Simulation summary

formula  space group  method  result
Bi₆CsGe₄NiTe₁₈  #164  r2SCAN+rVV10  total magnetic moment per atom 0.00 μB per atom
GeIrTi  #216  DFT (r2SCAN)  atomic volume 17.3 A^3/atom